Simulation summary

At the r²SCAN+rVV10 level, WZ Al$_{0.75}$Sc$_{0.25}$N(0001) between (0001)-oriented cobalt plates with no voltage across them (8 cation planes thick, ordered alloy with zigzag chains of the rarer cation, hcp Co strained to fit the film, abrupt single-domain model, at the interface that the polarization points toward) (remark: not checked against measurements; an electrode reconstructed) shows a 2D density of Sc(film)···Co(electrode) close contacts of 19.5 per nm², a shortest contact distance between film Sc and electrode Co atoms of 2.54 Å, a mean contact distance d(Sc_film–Co_electrode) of 3.23 Å, a 2D density of Al(film)···Co(electrode) close contacts of 16.7 per nm², a shortest contact distance between film Al and electrode Co atoms of 2.65 Å and a mean contact distance d(Al_film–Co_electrode) of 2.70 Å.